| Formula | Case | Theory | Remark | log10(k$_{rev}$/s⁻¹) at 250 °C |
|---|---|---|---|---|
| clean W(110) surface | reaction Ru(cymene)(chd) → RuC16H20* + H* + H* (in which further bonds part too; Ru(cymene)(chd) = (1,3-cyclohexadiene)(p-cymene)ruthenium), cell footprint 1.13 nm², gas pressure set to 10 Pa | transition-state theory on rev-vdW-DF2//r²SCAN+rVV10 | this method missed its lab check on sticking probabilities; from a constrained structure, not a true saddle; other bonds change too; with estimated vibrations | -18.1 |
| bare TiN(100) | reaction Hf(NMe2)4 → C8H23HfN4* + H* (by C-H scission, on the surface's metal atoms; Hf(NMe2)4 = tetrakis(dimethylamido)hafnium) at a full inhibitor layer of bis(dimethylamino)dimethylsilane (bound by SiMe2(NMe2)2 → SiC4H12N* + C2H6N*; 1.1 per nm²), less one molecule per cell,, 1.78 nm² cell, gas at 10 Pa | transition-state theory on r²SCAN+rVV10 | not checked against measurements; no path to this product was searched; with estimated vibrations | -3.8 |